amorphous 55.1SiO2–36.8SrO–8.1Al2O3 (mol%) / r2SCAN+rVV10 (remark: a learned potential made the glass) / mass density ρ_m: 3.281 g/cc / Young's modulus E: 65.206 GPa / average cation CN: 5.021 / average bond length: 2.111 Å / formation energy per atom: -3.179 eV per atom
amorphous Ga14Se64Te22 / r2SCAN+rVV10 (remark: a learned potential made the glass) / dens.: 4.82 g/cc
a-As15S85 / a learned potential / ρ_mass: 2.313 g/cc / atomic number density ρ_0: 36.196 atoms/nm³ / average coordination: 2.150